Computed values

RPBE//rev-vdW-DF2 predicts that Si₂H₆* → SiH₃SiH₂* + H* on NbSi₂(10-12), Si-terminated, 7.8 CH₃O nm⁻² precoverage (slab area 1.53 × 10⁻¹⁴ cm² per cell) (remark: the surface itself rearranges; the barrier may be far too high, as the top wasn't joined to the reactant; no saddle, as the path falls straight to the products) has a maximum energy along the proposed reaction path, relative to the gas-phase reactant of 2.21 eV.
HSE06-D3(BJ)//r²SCAN+rVV10 gives the reaction O-AlMe2* + H2O → O-AlMe(OH)* + CH4 (co-reactant's ligand exchange; following O-H* + AlMe3 → O-AlMe2* + CH4; the grafted Al is bonded to one O and one OH of the surface) on hydroxylated hexagonal La2O3(0001), with 10.0 OH per nm² (1.20 nm² cell) (remark: not checked against measurements) a reactant adsorption energy (negative if bound) of -1.03 eV, a reaction energy ΔE, separated reactants → separated products of -1.54 eV, an E(separated products, best site found) − E(separated reactants) of -1.82 eV, an energy of reaction from isolated reactants to adsorbed products, before any product desorbs of -1.74 eV and a ΔE_des of the gaseous product of 0.20 eV.
hybrid DFT (HSE06) gives S at the O position next to Ba at the Hf position (SO–BaHf) in monoclinic hafnium dioxide [No. 14] (charge +1, spin 1/2, on the O site with 3 Hf at a mean 2.08 Å, about C1 symmetry, nucleus: O with 1 S at 2.02 Å and 3 Hf at 2.14 to 2.22 Å, 2.02 Å from the atom with the most spin) (remark: this charge is never the stable one) an isotropic ¹⁷O hyperfine constant A_iso of -40.5 MHz, a ¹⁷O anisotropic hfi parameter (A∥ − a)/2 of -30.2 MHz, a ¹⁷O nuclear quadrupole coupling e²Qq/h of -3.93 MHz, a η_Q of 0.31, a spin density integrated over the atom's Voronoi cell of 0.179 electrons and a s-orbital spin population in the atom's PAW sphere of 0.006 electrons.
transition-state theory on r²SCAN+rVV10 gives the etch step (*Ge)2(*SiH)Ge• + CH3Cl(g) → (*Ge)2(*SiH)GeCl + CH3(g) (the dangling bond taking Cl from CH3Cl) on Si₀.₅Ge₀.₅(100)(2×1) with two H per dimer (one on each atom) (simulation box with 1.22 nm² in-plane area) (remark: this method missed its lab check on barriers; one random arrangement of the alloy; semilocal DFT tends to lower or remove radicals' barriers) a log10 of the forward rate per vacant site (s⁻¹) from the gas at a reactant partial pressure of 1 Torr and 25 °C of 0.2, a log10 of the forward rate per vacant site (s⁻¹) from the gas at a reactant partial pressure of 1 Torr and 250 °C of 1.8, a log10 of the forward rate per vacant site (s⁻¹) from the gas at a reactant partial pressure of 1 Torr and 600 °C of 2.9, a log10 k (k in s⁻¹, reaction from the adsorbed state, 25 °C) of 6.0, a log10 k (k in s⁻¹, reaction from the adsorbed state, 250 °C) of 8.9 and a log10 k (k in s⁻¹, reaction from the adsorbed state, 600 °C) of 10.6.
r²SCAN on HSE06 geometries predicts that F on O's site next to interstitial H in theta-Al2O3 [C2/m] (charge +1, spin 1/2, on the O site with 3 Al at a mean 1.83 Å, about C1 symmetry, nucleus: Al with 3 O at 1.73 to 1.77 Å, 1 F at 1.86 Å and 1 H at 1.98 Å, 1.98 Å from the atom with the most spin) (remark: this charge is never the stable one) has a ²⁷Al quadrupolar coupling constant of 13.5 MHz and a spin density integrated over the atom's Voronoi cell of 0.043 electrons.
B2GP-PLYP-D3(BJ)//ωB97X-D3(BJ) gives the gas-phase dissociative electron attachment e⁻ + BMe2(NiPr2) → BMe(NiPr2)⁻ + CH3 (remark: not checked against measurements) a thermochemical threshold at 0 K of 4.33 eV.
DFT (r2SCAN) predicts that cleavage on the (110) plane of TiSi2 [Cmcm] (C49 structure, axes a < c < b, cut between atomic planes 0.70 Å apart, with Ti outermost on both sides) (remark: not checked against measurements; r2SCAN probably overstates the clean faces' magnetism) has a relaxed work of separation W_sep in the 1×1 surface cell (both surfaces combined) of 3.90 J m-2, an unrelaxed work of separation (both surfaces combined) of 4.33 J m-2, an ideal cleavage strength (rigid separation) of 28.9 GPa, a displacement jump at peak traction of 0.56 Å and an unrelaxed cleavage energy per broken bond of 0.67 eV.
harmonic transition-state theory on rev-vdW-DF2 predicts that the reaction CHCHCHC* → CHCHC* + CH* on Al/Cu-terminated θ-CuAl2(101) (remark: this method missed its lab check on barriers) has a log10 of the forward rate constant in s⁻¹ at 200 °C of -1.9, a log10 of the forward rate constant in s⁻¹ at 300 °C of 0.7, a log10 of the forward rate constant in s⁻¹ at 400 °C of 2.5 and a log10(k_rev/s⁻¹) at 300 °C, per site at unit coverages of 3.1.
r²SCAN+rVV10//rev-vdW-DF2 predicts that the reaction CH3CH2OH* → CH3CHOH* + H* on Mo(110) precovered with 1.7 C6H6 per nm² (1.75 nm² cell) (remark: the same calculation in rev-vdW-DF2 missed its lab check on clean surfaces' barriers; the clean surface's cell may differ in width) has a difference in gas-referenced transition-state energy between the covered and clean surfaces (covered − clean) of 0.15 eV.
PBEsol on r²SCAN+rVV10 geometries gives a free-standing (110) film of 4 cation layers cut from rutile (P42/mnm) GeO2 (2×1 cell, with 2 HCl taken up on each face per 36 Å² cell) (remark: not checked against measurements) a surface energy (mean of both faces, relative to the crystal and free HCl at 0 K) of 0.0 J m-2, a total energy referenced to the bulk P42/mnm rutile phase and isolated HCl molecules (T = 0 K) of -7.6 meV per cation and a total-energy change on adsorption per HCl added to the pristine slab (negative if stabilizing) of -1.147 eV.
DFT (r2SCAN) predicts that an O atom (bonded to 3 In; 3.89 Å from the defect) at an O vacancy (charge 0; the missing O was bonded to 3 In and 1 Ga; nearest metals In at 1.8 Å, In at 2.0 Å, Ga at 2.1 Å, In at 2.7 Å and Ga at 3.7 Å) in amorphous indium-gallium oxide (3:1 In:Ga) (remark: not checked against measurements; a learned potential made the glass; it may ionize in a larger cell; with the core hole its sign may differ) has an O 1s XPS binding energy shift (initial-state approximation) referenced to the mean of all O sites in the defect-free film of -0.62 eV and an initial-state O 1s core-level binding energy shift relative to the same atom in the defect-free structure of -0.13 eV.
HSE06 ΔSCF on r²SCAN+rVV10 geometries predicts that a C atom (in C8H11O2Si; bonded to H and 2 C; one of 5 alike) of the adsorbed product of the step O-H* + SiPh(OMe)3 → O-SiPh(OMe)2* + MeOH on amorphous SiO₂ surface with OH at an areal density of 4.1 nm⁻² (coverage 0.69 × 10¹⁴ cm⁻²) (remark: not checked against measurements; one small patch, and a learned potential made the glass; the surface is metastable, as it has a lower form; the product may have lower forms) has a core-level C 1s binding-energy shift (relative to C bonded to H and 2 C in gaseous SiPh(OMe)3, a mean over 2 such atoms) of -0.32 eV.
HSE06 band edges on the r²SCAN+rVV10 line-up predicts that a short-circuited WN(0001)/Al₀.₈₆B₀.₁₄N(0001)/WN(0001) capacitor with a wurtzite film and N-terminated electrodes (8 cation layers thick, ordered alloy with zigzag minority-cation chains, NiAs-type WN strained to match the film, abrupt interfaces, single domain) (remark: this method missed its lab check; the electrode is strained by up to 5.5%; an electrode reconstructed) has a φ_Bn at the interface where P points from the electrode into the film of 4.37 eV, an electron barrier height for polarization directed toward the interface of 4.89 eV, a Φ_p (P pointing away from the interface) of 1.55 eV and a φ_Bp at the interface where P points from the film into the electrode of 1.03 eV.
HSE06 ΔSCF gives an O atom (bonded to 2 Al at 1.88 to 1.93 Å and 1 Ge at 1.89 Å; 3.4 Å from the defect's centre; 1.2 Å into the amorphous Al2O3 from the interface) at a Ge dangling bond (backed by three Ge) with N in place of the Ge (charge 0; 1.1 Å into the Ge from the interface) in a stack of Al₂O₃ layer on the (001) surface of germanium (remark: atoms' shifts narrowly missed their lab check; one small model of the interface) an O 1s binding energy shift relative to the average inside the defect-free amorphous Al₂O₃ of -0.44 eV.
r²SCAN on r²SCAN+rVV10 geometries predicts that an F atom (bonded to C; one of 2 alike) of intact adsorbed CHF3 on hydroxylated monoclinic ZrO₂(-111) surface (4.5 bridging OH/nm²) (coverage 0.75 × 10¹⁴ cm⁻²) has a F Bader charge (ground state) of -0.66 e, a Bader atomic charge q(F) in the core-hole final state, hole charge counted of 0.09 e, an adsorbate Bader electron gain in the core-hole state (overstates charge transfer) of 0.08 and a difference between the highest and lowest initial-state F 1s shifts of like atoms of 0.05 eV.
HISS predicts that an O vacancy with added N near the interface of amorphous HfO2 on amorphous SiO2 (model 2) (0.3 Å into the amorphous HfO2 from interface 1) (remark: one site in one model; a lower structure may be missing; the passivant doesn't stay bonded at the defect; includes a wider rearrangement of the stack; its depth differs with its charge; not checked against measurements) has a binding energy of N relative to a free N atom (positive if bound), Fermi level at the VBM of amorphous HfO₂ of 6.16 eV.
r²SCAN ΔSCF on HSE06 geometries predicts that an O atom (bonded to 1 H at 0.97 Å and 3 Hf at 2.21 to 2.41 Å; bonded to the added H; 2.9 Å into the amorphous HfO2 from the interface) at interstitial H (charge +1; 3.3 Å into the amorphous HfO2 from the interface) in a stack of amorphous HfO₂ film on amorphous InGaZnO₄ (remark: atoms' shifts narrowly missed their lab check; one small model of the interface) has a ΔE_B(O 1s) relative to the same atom in the defect-free system of 2.20 eV.
rev-vdW-DF2//r²SCAN+rVV10 gives the reaction O(surface) + 2 HF(g) → 2 F(surface) + H2O(g) on fluorinated anatase TiO₂(001) slab with 4.7 terminal F nm⁻², in which 3.1 O nm⁻² have been exchanged, each for 2 F (periodic surface cell, 1.28 nm² in area) (remark: not checked against measurements; a rebuilt layer, which a real surface needn't reach) a coverage-averaged reaction energy, 0 → this coverage of -1.24 eV and a mean reaction energy between 2.3 nm⁻² and this coverage of -1.24 eV.
r²SCAN+rVV10 on rescaled rev-vdW-DF2 geometries predicts that inward diffusion of O at the Ru(10-10) surface (1.4 O atoms/nm², from its most stable site up to 2.15 Å deep to that 2.15 to 4.3 Å deep) (remark: not checked against measurements; not the effective barrier, as the route passes a lower minimum that would trap the atom) has an energy of the saddle point relative to the starting site, without zero-point energy of 1.93 eV.
DFT (r2SCAN) predicts that a Ga atom (bonded to 4 O and 1 H; to 5 O without the defect; 1.77 Å from the defect) at an O vacancy holding one H (charge +1; as H on metal; the missing O was bonded to 3 Ga; nearest metals Ga at 1.9 Å, Ga at 2.0 Å, Ga at 2.3 Å, Ga at 3.4 Å and Ga at 3.4 Å) in amorphous gallium-zinc oxide (5:1 Ga:Zn) (remark: such values missed their lab check; a learned potential made the glass) has a nuclear quadrupole coupling constant C_Q of ⁷¹Ga of 7.4 MHz and an asymmetry parameter η of the electric field gradient tensor of 0.41.
rev-vdW-DF2 predicts that the reaction Al(CH3CH(CH2)CH3)3Cl* → Al(CH3CH(CH2)CH3)3* + Cl* on Al-terminated Ni2Al3(10-11) (remark: this method puts whole depositions too far uphill) has a ΔE_rxn (species adsorbed separately) of -0.19 eV.
LAK on r²SCAN geometries gives an O atom (bonded to 1 In, 1 Ga and 1 Zn; to 1 In, 1 Ga and 2 Zn without the defect; 2.30 Å from the defect) at an O vacancy (charge +2; the missing O was bonded to 2 In and 1 Ga; nearest metals In at 2.1 Å, In at 2.4 Å, Ga at 2.8 Å, Ga at 3.1 Å and Zn at 3.3 Å) in amorphous indium gallium zinc oxide with an atomic ratio of In:Ga:Zn = 2:3:1 (remark: such values missed their lab check; a learned potential made the glass; includes a lasting rearrangement of the glass) a ¹⁷O quadrupolar coupling constant C_Q of 4.18 MHz.
RPBE on r²SCAN geometries predicts that vacancy-mediated Bi diffusion in ScAl [No. 221] (substitutional on the Al site, paired with an Al vacancy, chemical potentials limited by the elemental phases or spontaneous vacancy formation, competing compounds neglected) (remark: the same calculation in r2SCAN missed its lab check; the whole cell distorts, so it may depend on the cell's size; an upper bound; diffusion in real samples may be far faster) has a Sc-rich activation energy for diffusion via equilibrium vacancies of 2.41 eV and an Al-rich activation energy for diffusion via equilibrium vacancies of 3.27 eV.
PBEsol on HSE06 geometries gives Mo on Ga's site in β-Ga2O3 [C2/m] (charge +2, spin 1/2, on the Ga site with 6 O at a mean 2.00 Å, about Cs symmetry, nucleus: Ga with 4 O at 1.81 to 1.89 Å, 3.37 Å from the atom with the most spin, mean of 2 alike) (remark: the isotropic part lacks core polarization) a Fermi contact term for ⁶⁹Ga of 96.3 MHz and a ⁶⁹Ga anisotropic hyperfine parameter b (A∥ = a + 2b) of 4.31 MHz.
DFT (r2SCAN) predicts that Al-W co-doped m-Hf₀.₅Zr₀.₅O₂ (P21/c), 6.25 cat% Al and 3.12 cat% W (fully relaxed Zr₁₅Hf₁₄Al₂WO₆₄ supercell, one special quasi-random structure) (remark: not checked against measurements) has a total energy difference with respect to the polar Pca2_1 polymorph of -47.1 meV per formula unit.
r²SCAN+rVV10//rev-vdW-DF2 predicts that Ir(CH₂CHCH₂)(CO)₃* → Ir(CH₂CHCH)(CO)₃* + H* on Ir(100) (remark: the same calculation in rev-vdW-DF2 missed its lab check; it probably has a faster way to split) has a reaction barrier measured from the adsorbed reactant of 0.44 eV and an E_TS − E(gas-phase reactant) of -5.34 eV.
DFT (r2SCAN) gives a Zn atom (neighbours O at 1.96, 2.00, 2.03 and 2.04 Å; nearest metal Zn at 2.60 Å; 2.56 Å from the defect) at interstitial H (charge +1; as a hydroxyl; nearest metals Zn at 2.5 Å, Zn at 2.6 Å, Zn at 2.6 Å, Zn at 2.7 Å and Zn at 2.9 Å) in amorphous indium-zinc oxide (1:2 In:Zn) (remark: such values missed their lab check; a learned potential made the glass) a ⁶⁷Zn NMR quadrupolar coupling parameter C_Q of 24.2 MHz and an asymmetry parameter η of the electric field gradient tensor of 0.45.
DFT (r2SCAN) gives an In atom (bonded to 5 O; 2.74 Å from the defect) at interstitial H (charge +1; as a hydroxyl; nearest metals Zn at 2.5 Å, Zn at 2.5 Å, In at 2.7 Å, In at 3.0 Å and In at 3.0 Å) in amorphous indium-zinc oxide (1:1 In:Zn) (remark: not checked against measurements; a learned potential made the glass; without the cell's charged background, about 0.2 eV higher per unit of positive charge; with the core hole its sign may differ) an In 1s XPS binding energy shift (initial-state approximation) referenced to the mean of all In sites in the defect-free film of -0.10 eV and an initial-state In 1s core-level binding energy shift relative to the same atom in the defect-free structure of 0.05 eV.
DFT (r2SCAN) gives a H interstitial defect (Hᵢ) in cubic yttrium(III) oxide (net spin moment: 1 μB for charge 0, 0 μB for charge -1, metastable defect configuration for charge 0) (remark: one charge is never the lowest (negative U); from an extrapolated curve; such values missed their lab check) a reorganization energy in charge state 0, from the optimized geometry of charge state -1 of 1.05 eV and an electron–phonon coupling strength (Huang–Rhys factor) in charge state 0, from the geometry of charge state -1 of 30.
PBE0-D3(BJ)/SMD//B3LYP-D4 predicts that rupture of the Hf-O bond in Hf(OH)₃-OTi(OH)₃, a doped or mixed HfO₂ cluster model, by HCl (aq) (3 additional explicit water molecules, 1 M preassociated etchant, incoming ligand binds to the metal first) (remark: this method missed its lab check; the metal has fewer neighbors than in many solids, so may react far more easily than its film; the metal may hold too few waters; ωB97M-V's barriers on metals are below measured ones; forms with a further bridge, which can be much lower, were left out) has a log10 of the Eyring rate constant per bond (s⁻¹) at 25 °C and 1 M preassociated etchant of -0.2.
r²SCAN on r²SCAN+rVV10 geometries gives a C atom (in CO; bonded to O, and to 3 Ti of the surface) of the adsorbed product of the step CoCp(CO)2 → Co(C5H5)(CO)* + CO* on clean Ti(0001) surface (coverage 0.84 × 10¹⁴ cm⁻²) (remark: the product may have lower forms) a C Bader charge (ground state) of -0.64 e, a Bader atomic charge q(C) in the core-hole final state, hole charge counted of -0.90 e and an adsorbate Bader electron gain in the core-hole state (overstates charge transfer) of 0.91.
DFT (r2SCAN) predicts that a H interstitial defect next to a vacancy on the Si sublattice (Hᵢ–V_Si) in 4H-carborundum [No. 186] (lowest formation energy configuration for each q) (remark: the spin is unsure; its two charges lie on unlike sites or axes; not checked against measurements) has a (-1/-2) level relative to the valence band maximum of 1.94 eV, a pressure coefficient of ε(-1/-2) − E_V of 5 meV/GPa and a pressure derivative of the (-1/-2) level depth below the conduction-band minimum of -3 meV/GPa.